{"formula": "Mg6ZrTe8", "sg": "Fm-3m", "xc": "DFT-HSE06", "calculated bandgap [eV]": 0.85}
{"formula": "MgZrGa2", "sg": "P4/mmm", "xc": "SOGGA", "remark": "without LO-TO splitting", "highest Γ-point phonon frequency [cm-1]": 312}
{"formula": "copper cadmium titanium sulfide Cu2CdTiS4", "sg": "I-42m", "case": "-1% uniaxial strain parallel to [100]", "xc": "r²SCAN50", "calculated E_g^dir [eV]": 4.815}
{"formula": "aluminum indium sulfide AlInS3", "sg": "Cc", "xc": "DFT-PBEsol", "ΔH_f [eV per atom]": -0.79}
{"formula": "Zr2CuSn", "sg": "P4/mmm", "case": "on the lattice of Ti2CuSn", "xc": "HSE12s", "wavenumber of the lowest-lying optical phonon at the Brillouin zone centre (negative if imaginary) [cm-1]": 142.6}
{"formula": "KSO4", "sg": "P-1", "xc": "BEEF-vdW", "calculated bandgap [eV]": 3.57}
{"formula": "InGaAlBSb4", "sg": "I-4", "xc": "SOGGA", "remark": "doubtful", "effective mass of electrons [m₀]": 0.23}
{"formula": "Sr-La-Cu compound Sr2LaCu", "sg": "P4mm", "case": "at the lattice parameters of Ca2LaCu", "xc": "DFT-PBEsol", "ρ_0λ within the basal plane [10⁻¹⁶ Ω m²]": 13.40, "ρ_0λ along c [10⁻¹⁶ Ω m²]": 21.10}
{"formula": "In4P3N", "sg": "Cm", "xc": "GFN1-xTB (tight binding)", "average volume per atom [Å^3/atom]": 24.3}
{"formula": "terbium manganese boride TbMn2B2", "sg": "I4/mmm", "xc": "MACE-MPA-0 (machine-learned potential)", "remark": "not the ground state", "ΔH_f [eV per atom]": -0.42}
{"formula": "Zr2ZnN", "sg": "R-3m", "xc": "DFT-HSE06", "average volume per atom [Å^3/atom]": 16.1}
{"formula": "RuNiZnGa", "sg": "F-43m", "xc": "LAK", "average volume per atom [Å^3/atom]": 13.2}
{"formula": "silver mercury gallium telluride AgHg2GaTe4", "sg": "I-42m", "case": "biaxially strained by -2.4% in the (001) plane", "xc": "r²SCAN+D3(BJ)-ATM+SOC", "energy relative to the unstrained structure [meV atom⁻¹]": 5.122, "⟨σ_∥⟩ (tension positive) [GPa]": -1.086}
{"formula": "tantalum silicide Ta3Si4", "sg": "I4/mmm", "xc": "DFT-HSE06", "calculated bandgap [eV]": 0.00}
{"formula": "Al4GaN5", "sg": "Immm", "case": "-2.4% biaxial strain in the (001) plane", "xc": "DFT-r2SCAN", "wavenumber of the lowest-lying optical phonon at the Brillouin zone centre (negative if imaginary) [cm-1]": 179.4, "mean clamped-ion dielectric constant": 5.027, "long-wavelength refractive index n_∞ averaged over polarisation directions": 2.242}
{"formula": "NaSbTe2", "sg": "R3m", "xc": "PET-MAD-S 1.6 (machine-learned potential)", "wavenumber of the lowest-lying optical phonon at the Brillouin zone centre (negative if imaginary) [cm-1]": 59.56}
{"formula": "bismuth oxysulfide", "sg": "P-3m1", "case": "biaxially strained by -1% in the (0001) plane", "xc": "SOGGA11", "⟨σ_∥⟩ (tension positive) [GPa]": -1.381}
{"formula": "yttrium scandium indium nitride YSc2InN4", "sg": "P4mm", "case": "+2.25% biaxial (001) strain at constant perpendicular cell length", "xc": "DFT-HSE06", "calculated bandgap [eV]": 1.50}
{"formula": "W-V-Ir compound WVIr2", "sg": "P4/mmm", "xc": "optB86b-vdW", "ΔH_f [eV per atom]": -0.39}
{"formula": "RbCsGeCl4", "sg": "I4mm", "xc": "DFT-PBEsol", "average volume per atom [Å^3/atom]": 31.8}
{"formula": "barium titanium oxide Ba3Ti2O7", "sg": "Fmm2", "case": "-2.25% uniaxial strain parallel to [010]", "xc": "DFT-PBEsol", "remark": "without LO-TO splitting", "highest Γ-point phonon frequency [cm-1]": 654}
{"formula": "MgCdSTe", "sg": "P3m1", "case": "+0.5% uniaxial strain along [0001]", "xc": "optPBE-vdW", "wavenumber of the lowest-lying optical phonon at the Brillouin zone centre (negative if imaginary) [cm-1]": 39.18}
{"formula": "Al2NP", "sg": "Pmn21", "case": "at 6 gigapascals", "xc": "DFT-r2SCAN", "wavenumber of the lowest-lying optical phonon at the Brillouin zone centre (negative if imaginary) [cm-1]": 97.72}
{"formula": "MgRb2SiS4", "sg": "I-42m", "xc": "MACE-MPA-0 (machine-learned potential)", "ΔH_f [eV per atom]": -1.13}
{"formula": "Hf2Cl4I3Br", "sg": "P1", "xc": "GAM", "mean clamped-ion dielectric constant": 3.643, "long-wavelength refractive index n_∞ averaged over polarisation directions": 1.909}
{"formula": "In2CO", "sg": "R-3m", "xc": "DFT-r2SCAN", "wavenumber of the lowest-lying optical phonon at the Brillouin zone centre (negative if imaginary) [cm-1]": 49.63}
{"formula": "calcium palladium copper phosphide CaPdCuP2", "sg": "I-4m2", "xc": "DFT-HSE06", "average volume per atom [Å^3/atom]": 16.1}
{"formula": "Dy-Sc compound DySc4", "sg": "I4/mmm", "xc": "DFT-PBEsol", "electronic density of states near the Fermi level (within about 0.2 eV) [states/eV per atom]": 2.700, "near-E_F spin polarization [%]": -36.96, "max. atomic spin moment m_s [μB]": 4.757}
{"formula": "KRb2Cu3AsP", "sg": "R3m", "xc": "N12", "effective mass of electrons [m₀]": 0.47}
{"formula": "Ag2AcBS4", "sg": "I222", "case": "-2.4% uniaxial strain parallel to [100]", "xc": "PET-OMat-S (machine-learned potential)", "average volume per atom [Å^3/atom]": 20.2}
{"formula": "MgPb2SSe2", "sg": "Imm2", "case": "+1.5% uniaxial strain parallel to [100]", "xc": "DFT-PBEsol", "average volume per atom [Å^3/atom]": 25.0}
{"formula": "Hf4SeS", "sg": "P-6m2", "xc": "DFT-HSE06", "remark": "doubtful: it includes the strain energy of another functional's geometry", "ΔH_f [eV per atom]": -1.06}